First-principles data

A dilute Yb dopant in Hf6N [P-31m] was studied in r2SCAN, where its solution energy of Yb equals 0.93 eV, its ΔH_sol(Yb) at saturation equals 0.93 eV and its lattice volume change per dissolved ytterbium atom equals 4.8 Å3.
A dilute Yb dopant in Ti8C2N [C2/m] was studied in r2SCAN, where its solution energy of Yb equals 1.93 eV, its ΔH_sol(Yb) at saturation equals 1.93 eV and its lattice volume change per dissolved ytterbium atom equals 8.3 Å3.